Calculated properties

[PBEsol] C1 Ge4 Si3 [R3m], gallium-on-silicon substitution (Ga_Si) (site 1 of 3), 1 in 12: density of states within about 0.4 eV of the Fermi energy = 0.122 states/eV per atom
[LDA] magnesium nickel sulfide (MgNi4S8) [R-3m] (remark: doubtful): density of states within about 0.4 eV of the Fermi energy = 0.492 states/eV per atom
[LDA] delafossite PdCoO2 [R-3m], Fe substituting for Co, 25% Fe: density of states within about 0.4 eV of the Fermi energy = 0.464 states/eV per atom, degree of spin polarisation around EF = -35.16 %, largest on-site spin moment = 0.861 μB
[rev-vdW-DF2] LiPtF6 [R-3], neutral F interstitial, 32-atom cell: density of states within about 0.4 eV of the Fermi energy = 0.595 states/eV per atom
[optB86b-vdW] S2 Se2 Ta1 W1 [P3m1], phosphorus-on-sulfur substitution (P_S) (next to 3 Ta), 25% P: density of states within about 0.4 eV of the Fermi energy = 0.365 states/eV per atom
[PBE+D3] Li2AgIn2 intermetallic [R3m], neutral lithium-on-indium antisite (Li_In) (next to 4 Ag, 3 In and 7 Li), 35-atom cell: density of states within about 0.4 eV of the Fermi energy = 0.240 states/eV per atom
[r²SCAN] aluminum hafnium zirconium carbide (Al4HfZrC5) [R3m]: density of states within about 0.4 eV of the Fermi energy = 0.142 states/eV per atom
[r²SCAN] Ca3Ga8 intermetallic [Immm]: density of states within about 0.4 eV of the Fermi energy = 0.311 states/eV per atom
[SCAN] C1 Cr1 N3 Ti7 [C2]: density of states within about 0.4 eV of the Fermi energy = 0.505 states/eV per atom
[PBEsol] Ba4Sn2TiRuO12 [I4/mmm] (remark: doubtful): density of states within about 0.4 eV of the Fermi energy = 0.182 states/eV per atom, degree of spin polarisation around EF = -75.21 %, largest on-site spin moment = 1.336 μB
[r²SCAN] titanium tantalum carbide (TiTaC) [Imma], neutral carbon vacancy defect (Vac_C) (next to 2 Ta and 4 Ti), 24-atom cell: density of states within about 0.4 eV of the Fermi energy = 0.659 states/eV per atom
[PBEsol] tungsten molybdenum silicide (W4MoSi10) [Fmmm]: density of states within about 0.4 eV of the Fermi energy = 0.127 states/eV per atom
[PBE] bismuth oxide (Bi13O20) [I23] (remark: doubtful): density of states within about 0.4 eV of the Fermi energy = 0.086 states/eV per atom
[SCAN] hexagonal Pd2As, germanium-on-arsenic substitution (Ge_As) (site 1 of 2), 16.7% Ge: density of states within about 0.4 eV of the Fermi energy = 0.458 states/eV per atom
[rev-vdW-DF2] elemental silver (Ag), neutral monovacancy (Vac_Ag), 27-atom cell (remark: doubtful): density of states within about 0.4 eV of the Fermi energy = 0.335 states/eV per atom
[GFN1-xTB (tight binding)] niobium molybdenum selenide (NbMoSe4) [P-6m2], vanadium-on-molybdenum substitution, 1 in 4 (remark: doubtful: it relaxed to a cell whose proportions differ from the given one's by over 8%): density of states within about 0.4 eV of the Fermi energy = 0.769 states/eV per atom
[RPBE] BaPtP [P213]: density of states within about 0.4 eV of the Fermi energy = 0.409 states/eV per atom
[rev-vdW-DF2] Nb1 Re1 S3 Te1 [P3m1] (remark: doubtful: the average over energy may be far from the value at the Fermi level itself, and can even change the other way): density of states within about 0.4 eV of the Fermi energy = 0.628 states/eV per atom
[LDA] Hf3 Se4 Te2 [P-3m1], arsenic-on-tellurium substitution (As_Te), 1 in 8: density of states within about 0.4 eV of the Fermi energy = 0.223 states/eV per atom
[r²SCAN] C1 Ge1 Si2 [Pmm2], neutral germanium self-interstitial (Ge_i), 32-atom cell: density of states within about 0.4 eV of the Fermi energy = 0.130 states/eV per atom
[PBEsol] Ni2CuZn intermetallic [Fm-3m]: density of states within about 0.4 eV of the Fermi energy = 0.499 states/eV per atom
[PBE] AgAl intermetallic [P2/m], zinc-on-silver substitution (Zn_Ag) (next to 10 Ag and 2 Al), 1 in 16 (remark: doubtful): density of states within about 0.4 eV of the Fermi energy = 0.285 states/eV per atom
[revPBE] BaSr2Hg3 [P-3m1]: density of states within about 0.4 eV of the Fermi energy = 0.626 states/eV per atom, intraband plasma frequency ωp (isotropic average) = 4.323 eV, bare in-plane plasma frequency ωp,ab = 4.287 eV, intraband plasma energy for polarisation parallel to the c axis = 4.394 eV, ρ0λ averaged over transport directions = 17.68 10⁻¹⁶ Ω m², in-plane ρλ product = 17.95 10⁻¹⁶ Ω m²
[PBEsol] C2 Nb1 P1 Ta2 [Pm]: density of states within about 0.4 eV of the Fermi energy = 0.545 states/eV per atom